second intermediate formed during Si–N scission of Si(NH2)3-NH2 (Si3N4 cluster model) by aqueous H3PO4, 3 further explicit waters, etchant at 1 mol/L, associative path; at this point: adduct | ωB97M-V/SMD//B3LYP-D4 | Si–N(leaving group) Wiberg bond index 0.46 | net atomic charge of the silicon centre from intrinsic atomic orbitals 1.74 e | partial charge on the leaving nitrogen from intrinsic atomic orbital analysis -0.77 e | Si-O Wiberg bond order (new bond) 0.63
eighth transition state in the aqueous cleavage of the Si-N bond of Si(NHSiH3)F2-NHSiH3 (a cluster model of silicon nitride) by water (helped by H3PO4), 3 further explicit waters, etchant at 1 mol/L, associative path; at this point: Si-N breaks | ωB97M-V/SMD//B3LYP-D4 | Si–N(leaving group) Wiberg bond index 0.20 | net atomic charge of the silicon centre from intrinsic atomic orbitals 1.95 e | partial charge on the leaving nitrogen from intrinsic atomic orbital analysis -0.98 e
second intermediate in the aqueous cleavage of the Si-N bond of Si(NH2)(OH)2-NHSiH3 (a cluster model of silicon nitride) by F⁻, 3 further explicit waters, etchant at 1 mol/L, associative path; at this point: adduct | ωB97M-V/SMD//B3LYP-D4 | Si–N(leaving group) Wiberg bond index 0.35 | net atomic charge of the silicon centre from intrinsic atomic orbitals 1.85 e | partial charge on the leaving nitrogen from intrinsic atomic orbital analysis -0.94 e | Si-F Wiberg bond order (new bond) 0.51
third transition state in the aqueous cleavage of the Si-N bond of Si(NHSiH3)F2-NHSiH3 (a cluster model of silicon nitride) by F⁻, 3 further explicit waters, etchant at 1 mol/L, associative path; at this point: Si-F forms | ωB97M-V/SMD//B3LYP-D4 | Si–N(leaving group) Wiberg bond index 0.43 | net atomic charge of the silicon centre from intrinsic atomic orbitals 1.88 e | partial charge on the leaving nitrogen from intrinsic atomic orbital analysis -0.95 e | Si-F WBO (bond being formed) 0.12